Simulation summary

Formula & Symmetry & System & Functional & Result \\
\hline
InRhPtSc & F-43m & - & DFT-LDA & D(E) averaged from about 0.2 eV below to about 0.2 eV above E$_F$ 0.722 states/eV per atom; avg. Fermi velocity v$_F$ 4.651 10⁵ m/s \\
Zn$_3$CdMgS$_5$ & R3m & ε$_{biax}$ = +2% in the (0001) plane, all other strains zero & DFT (PBEsol) & computed smallest direct gap 1.647 eV \\
ReV$_3$Ta$_2$ & R-3m & - & DFT (PBEsol) & D(E) averaged from about 0.2 eV below to about 0.2 eV above E$_F$ 0.447 states/eV per atom; VRH shear modulus G 103.5 GPa; isotropic Young's modulus in the Voigt–Reuss–Hill (VRH) scheme 272.1 GPa; C$_{11}$ 365.2 GPa; C$_{12}$ 169.8 GPa; C$_{13}$ 184.7 GPa \\
Cd2Hg4SOTe4 & C2 & - & r2SCAN meta-GGA & cell volume per atom 29.8 Å^3/atom \\